Computed values

DFT (PBEsol) predicts that La23RhAl72 (P-6m2) has a formation energy of -0.40 eV/atom.
DFT (r2SCAN) gives a (001)-oriented surface of Ti3W (P2_1/m) an adsorption energy of whole H2O in r2SCAN of -0.85 eV.
HSE06+D3 predicts that SrZrSe3 (Pnma) has a magnetic moment of 0.00 μB/atom.
hybrid DFT (HSE06) predicts that LiInSnO4 (Imma) has a calculated band gap of 3.92 eV.
r2SCAN+U gives Sr8Cu7MgF32 (Immm) a density of 4.36 g/cm³ and an energy above competing phases of 14 meV/atom.
RPBE predicts that a (100)-oriented surface of rock-salt HfC (remark: on (100), O next to Hf, H to C and Hf) has a barrier to splitting adsorbed H2O in RPBE of 0.35 eV and a transition-state energy for splitting H2O in RPBE of -0.02 eV.
DFT (r2SCAN) gives BaPt2SnSb (P2_1/m) a magnetic moment of 0.00 μB/atom.
DFT (r2SCAN) predicts that La2CuSb4 (P-4m2) has a volume of 28.0 Å³/atom.
DFT (r2SCAN) predicts that the (10-10) surface of Lu5Pt3 (P63/mcm) has a surface energy of 1.30 J/m2.
r2SCAN+rVV10 predicts that CaHf15O31 (P1) has a magnetic moment of 0.00 μB/atom.
r2SCAN+rVV10 gives Cs8K8Pb15IrCl48 (P1) (remark: the magnetic order is undecided) a largest atomic moment of 0.62 μB, a magnetisation of 0.00 T and a lead of parallel spins over the best other order of 0.0 meV per magnetic atom.
DFT (r2SCAN) gives Cu3GaS4 (I-42m) a volume of 17.9 Å³/atom.
the study of a defect (r2SCAN, against HSE06's band edges) predicts that N in an interstitial position in Be2SnSiP4 (I-4) has a defect's formation energy in mid-gap, under the growth that favours it of 3.14 eV and an interstitial's formation energy in mid-gap, from its element of 1.14 eV.
the study of adsorption in HSE06 (starting from r2SCAN's structures) gives a (110)-oriented surface of K4UO5 (I4/m) (slab: large) an adsorption energy of CO by HSE06 of -0.44 eV.
DFT (r2SCAN) predicts that interstitial Cl in Sr3Y(BO3)3 (R-3) (remark: with one O atom pushed out of its site) has a volume that one added Cl atom takes up of 30.5 Å³.
r2SCAN+rVV10 gives BaZnBi2 (I4/mmm) a density of 8.13 g/cm³, an energy above competing phases of 5 meV/atom, a cohesive energy of 2.85 eV/atom and a states at Fermi level of 0.12 per eV per atom. Measurements on BaZnBi2 (I4/mmm) find a density of 7.98 g/cm³ (SrZnBi2 type, single crystal, X-ray density, X-ray diffraction).
hybrid DFT (HSE06) gives AuPS (Pnma) a calculated band gap of 0.66 eV.
r2SCAN+rVV10 gives CuSn2Sb3 (I-4m2) (remark: with most of the surface rearranged) a mean surface energy of the equilibrium shape of 0.52 J/m², a flatness of the equilibrium shape of 1.035, an elongation of the equilibrium shape of 1, a sphericity of the equilibrium shape of 0.95 and a formation energy of a 5 nm particle of 0.217 eV per atom.
DFT (r2SCAN) predicts that Ag7ZnCr8Zr8S32 (Fmm2) (remark: the magnetic order is undecided) has a magnetic moment of 0.00 μB/atom.
r2SCAN+rVV10 gives scheelite-type KTcO4 a calculated band gap of 3.65 eV.
HSEsol gives BeZnSn2As4 (I-4) a calculated least direct gap of 1.21 eV, a calculated band gap with spin-orbit coupling of 1.09 eV, a density of 5.49 g/cm³ and an energy above competing phases of 6 meV/atom.
the study of doping limits (r2SCAN, against HSE06's band edges) predicts that LiInGeO4 (Pnma) has a n-type doping limit below the conduction-band bottom of -0.42 eV.
r2SCAN+rVV10 predicts that Mg3Ag2Hg (P-3m1) has a formation energy of -0.21 eV/atom.
DFT (r2SCAN) gives a (100)-oriented surface of KMgAsO4 (Pna2_1) a surface energy of 0.45 J/m2.